monoclinic hafnium triselenide (P21/m), La_Hf defect, site fraction 1/8 by r2SCAN+D3(BJ) => a-axis length 5.415 Å, b lattice parameter 3.787 Å, lattice constant c 9.606 Å, average distance from the impurity site to the 8 nearest atoms 3.020 Å, volume change per atom 3.620 %
triclinic Cd6S4SeTe (P1), Ga_Cd defect (next to 3 S and 1 Se), site fraction 1/24 by r2SCAN+D4 => energy of substitution 1.1 eV